Calculated properties

With PET-OMat-S (machine-learned potential), we obtain for NbRu$_{4}$Ge$_{3}$ in I4/mmm, tetragonal an elastic modulus C$_{44}$ of 53.72 GPa, a Poisson's ratio (Hill) of 0.377, a longitudinal sound velocity v$_{l}$ (polycrystalline) of 5.273 km/s, a v$_{t}$ (polycrystal) of 2.345 km/s and a Θ$_{D}$ (elastic) of 322.6 K.